{"formula": "RbNa2Bi", "sg": "Fm-3m", "case": "(110) surface, 8.5 Å film", "xc": "HISS", "theoretical direct band gap [eV]": 0.308}
{"formula": "(100)-oriented ordered In0.4Al0.6P0.4As0.6 surface", "sg": "C2", "case": "thickness t = 13.6 Å", "xc": "r2SCAN meta-GGA", "theoretical direct band gap [eV]": 1.536}
{"formula": "(11-20)-oriented Ba2PdSe surface", "sg": "R-3m", "case": "thickness t = 6.8 Å", "xc": "mBEEF", "theoretical direct band gap [eV]": 0.579}
{"formula": "(100)-oriented Li3BrI2 surface", "sg": "Imm2", "case": "thickness t = 10.9 Å", "xc": "r2SCAN meta-GGA", "theoretical direct band gap [eV]": 5.132}
{"formula": "sodium tetrafluoroaluminate (NaAlF4)", "sg": "Cmcm", "case": "(110) facet, thickness t = 3.5 Å", "xc": "HSE06 hybrid DFT", "theoretical direct band gap [eV]": 8.185}
{"formula": "BeZn4S3Te2", "sg": "R3m", "xc": "HSE06 hybrid DFT", "theoretical direct band gap [eV]": 1.382}
{"formula": "CaAl2Se4", "sg": "I422", "xc": "evGW0@r2SCAN", "theoretical direct band gap [eV]": 4.591}
{"formula": "(010)-oriented BaCaSi surface", "sg": "Pnma", "case": "thickness t = 10.0 Å", "xc": "r2SCAN meta-GGA", "theoretical direct band gap [eV]": 0.560}
{"formula": "SrS2O6", "sg": "R3", "case": "sheet, 2 layers", "xc": "PBEsol+D3(BJ)", "remark": "doubtful: the cells may differ in a second way, such as a distortion that only some of them made, so their differences needn't come from the stated change", "theoretical direct band gap [eV]": 5.822}
{"formula": "(010)-oriented ordered Cd0.4Zn0.6Se0.4Te0.6 surface", "sg": "Cm", "case": "thickness t = 8.6 Å", "xc": "PBEsol+D3", "theoretical direct band gap [eV]": 1.747}
{"formula": "CaAsP2", "sg": "P-1", "xc": "SCAN", "remark": "doubtful: the gap is so narrow that the bands may be crossed or inverted", "theoretical direct band gap [eV]": 0.076}
{"formula": "AgP3O8", "sg": "C2/m", "xc": "HISS", "theoretical direct band gap [eV]": 6.097}